First-principles data

crystal  theory  remark  result
amorphous Sb60As5Se35  r²SCAN+rVV10  a learned potential made the glass; this method failed its lab check; its conductivities tend to be low  Allen-Feldman thermal conductivity at 100 K 0.164 W/(m K); Allen-Feldman thermal conductivity at 150 K 0.173 W/(m K); Allen-Feldman thermal conductivity at 200 K 0.176 W/(m K); Allen-Feldman thermal conductivity at 250 K 0.178 W/(m K); Allen-Feldman thermal conductivity at 400 K 0.179 W/(m K); Allen-Feldman thermal conductivity at 500 K 0.180 W/(m K)
melt-quenched amorphous Te35Si33Ge32  r²SCAN+rVV10  a learned potential made the glass; this method failed its lab check; its conductivities tend to be low  Allen-Feldman thermal conductivity at 600 K 0.180 W/(m K)